compound & space group & system & method & remark & result \\
\hline
YAG (Y₃Al₅O₁₂) & Ia-3d, No. 230 & nickel interstitial defect & r2SCAN with HSE06 band edges & a lower state may be missing; such peaks were too low in GaN & luminescence band maximum for radiative capture of an electron by the defect with charge +2 1.35 eV \\
CuAu-ordered Ga₀.₅Al₀.₅As & - & vanadium on the gallium site, atomically ordered alloy & r2SCAN with HSE06 band edges & such peaks were too low in GaN; this method missed its lab check on levels & free-to-bound emission peak (radiative hole capture, initial q = -1) 1.44 eV \\
β-MoSi2 & P6222 & interstitial Mn & r2SCAN with HSE06 band edges & an unsure finite-size correction; a lower state may be missing; a charge may not be stable; such peaks were too low in GaN; this method missed its lab check on levels & free-to-bound emission peak (radiative hole capture, initial q = -2) 0.27 eV \\